First-principles data

compound & functional & breaking N-B bond distance at the TS [Å] & imaginary frequency of the transition state (magnitude, rigid slab) [1/cm] & net Bader charge on the adsorbate in the activated complex [e] & E_ZPE(TS) − E_ZPE(IS) [eV] \\
\hline
the reaction NBN* → BN* + N* on Ru(0001) & rev-vdW-DF2 & 2.34 & 250 & -1.36 & -0.05 \\
NBN* → BN* + N* on Mo(110) & rev-vdW-DF2 & 2.25 & 88 & -2.17 & -0.06 \\